Calculated properties

| formula | system | method | remark | result |
|---|---|---|---|---|
| Si–H bond-breaking reaction of SiH(SiH3)2–H, a cluster model for Si, with F⁻(aq) | 1 further explicit water, etchant at 1 mol/L, associative path | DLPNO-CCSD(T)/CBS//B3LYP-D4 plus ωB97M-V/SMD solvation | this method missed its lab check; with so few waters the separated reactants lie too high, so the etchant seems too reactive | Gibbs free energy of the reactant complex relative to the separated reactants at 25 °C 23.1 kJ mol⁻¹; ΔG of TS1 for Si-F bond formation at 25 °C with respect to the separate reactants 31.5 kJ mol⁻¹; free energy of the adduct intermediate relative to the isolated reactants at 25 °C 15.6 kJ mol⁻¹; G_rel of the second TS (Si–H bond rupture with H transfer, 25 °C, zero at the isolated reactants) 78.0 kJ mol⁻¹; Gibbs free energy of the product complex relative to the separated reactants at 25 °C -30.7 kJ mol⁻¹ |
| HBr-mediated Zr–O bond scission in the ZrO2 model cluster Zr(OH)3-OZr(OH)3 in water | explicit solvation by 3 extra waters, 1 molar etchant in preassociated form, bond from metal to entering group formed first | PBE0-D3(BJ)/SMD//B3LYP-D4 | this method missed its lab check; includes the metal's uptake of water; the metal may hold too few waters; forms with a further bridge, which can be much lower, were left out | Gibbs free energy of the reactant complex relative to the separated reactants at 25 °C -76.1 kJ mol⁻¹; ΔG of TS1 for Zr-Br bond formation at 25 °C with respect to the separate reactants -47.9 kJ mol⁻¹; Gibbs free energy of the intermediate (bond intact, new non-water ligand on the metal) relative to the separated reactants at 25 °C -85.0 kJ mol⁻¹; ΔG of TS2 vs. separated reactants (Zr–O cleavage, 25 °C) -40.9 kJ mol⁻¹; Gibbs free energy of the product complex relative to the separated reactants at 25 °C -52.3 kJ mol⁻¹ |
| breaking of the germanium-germanium bond in GeF3-GeH3 (a molecular model of germanium) by the OH⁻ ion in water | explicit solvation by 3 further H2O, 1 mol dm⁻³ etchant, by an associative mechanism | ωB97M-V/C-PCM//B3LYP-D4 | this method missed its lab check | Gibbs free energy of the reactant complex relative to the separated reactants at 25 °C 41.6 kJ mol⁻¹; free energy of the adduct intermediate relative to the isolated reactants at 25 °C -79.6 kJ mol⁻¹; Gibbs energy of the second transition state relative to the separated reactants (Ge-O forms, Ge-Ge breaks and H transfer, 25 °C) 48.6 kJ/mol; Gibbs free energy of the product complex relative to the separated reactants at 25 °C -93.5 kJ mol⁻¹ |
| Si–N bond cleavage by aqueous NH2O⁻ in the silicon nitride cluster model Si(NH2)3-NH2 | explicit solvation by 3 further H2O, 1 mol dm⁻³ etchant, by an associative mechanism | PBE0-D3(BJ)/SMD//B3LYP-D4 | this method missed its lab check | Gibbs free energy of the reactant complex relative to the separated reactants at 25 °C 16.8 kJ mol⁻¹; ΔG of TS1 for Si-O bond formation at 25 °C with respect to the separate reactants 56.7 kJ mol⁻¹; Gibbs free energy of the first intermediate (adduct) relative to the separated reactants at 25 °C 39.2 kJ mol⁻¹; Gibbs free energy of the second transition state (H transfer) relative to the separated reactants at 25 °C 36.6 kJ mol⁻¹; Gibbs free energy change from the separated reactants to the second intermediate, an adduct, at 25 °C 21.7 kJ mol⁻¹; ΔG(separated reactants → Si-N cleavage TS3) at 25 °C 36.7 kJ mol⁻¹ |
| reaction of the OH⁻ anion with SiF3–OSi(OH)3 (model compound for SiO2) that cleaves the Si–O linkage in water | explicit solvation by 3 further H2O, 1 mol dm⁻³ etchant, by an associative mechanism | PBE0-D3(BJ)/SMD//B3LYP-D4 | this method missed its lab check | Gibbs free energy of the reactant complex relative to the separated reactants at 25 °C -25.6 kJ mol⁻¹; Gibbs free energy of the first intermediate (adduct) relative to the separated reactants at 25 °C -83.2 kJ mol⁻¹; Gibbs free energy of TS2 (Si–O bond formation) relative to the separated reactants at 25 °C -41.4 kJ mol⁻¹; Gibbs free energy change from the separated reactants to the second intermediate, an adduct, at 25 °C -48.0 kJ mol⁻¹; Gibbs free energy of the third transition state (Si–O cleavage with 3 H transfers) relative to the separated reactants at 25 °C -14.4 kJ mol⁻¹; Gibbs free energy of the product complex relative to the separated reactants at 25 °C -74.7 kJ mol⁻¹ |
| water-induced Ge–Si bond scission in aqueous GeH(GeH3)2-SiH3 (a molecular model of SiGe) | direct pathway with no adduct intermediate, in pure water, 3 extra water molecules treated explicitly | ωB97M-V/SMD//B3LYP-D4 | this method missed its lab check | Gibbs free energy of the reactant complex relative to the separated reactants at 25 °C 20.0 kJ mol⁻¹; Gibbs free energy of the first transition state (Ge-O bond formation and Ge-Si bond cleavage) relative to the separated reactants at 25 °C 201.9 kJ mol⁻¹; Gibbs free energy of the intermediate (bond cleaved, new group on the central atom) relative to the separated reactants at 25 °C 185.3 kJ mol⁻¹; Gibbs free energy of the product complex relative to the separated reactants at 25 °C 28.9 kJ mol⁻¹ |
| Si-N hydrolysis in Si(NH2)2(OH)-NHSiH3 (SiN cluster model, aqueous, ethylenediamine-assisted) | explicit solvation by 3 further H2O, 1 mol dm⁻³ etchant, by an associative mechanism | PBE0-D3(BJ)/SMD//B3LYP-D4 | this method missed its lab check | Gibbs free energy of the reactant complex relative to the separated reactants at 25 °C 5.4 kJ mol⁻¹; Gibbs free energy difference ΔG at 25 °C of transition state 1 (Si-O formation accompanied by H transfer) with respect to the sum of the isolated reactants 49.5 kJ mol⁻¹; Gibbs free energy of the first intermediate (adduct) relative to the separated reactants at 25 °C 40.5 kJ mol⁻¹; Gibbs free energy of the second transition state (H transfer) relative to the separated reactants at 25 °C 54.7 kJ mol⁻¹; Gibbs free energy change from the separated reactants to the second intermediate, an adduct, at 25 °C 1.2 kJ mol⁻¹; free energy at 25 °C of the third activated complex (2 hydrogen transfers) with the separated reactants taken as zero 43.8 kJ mol⁻¹ |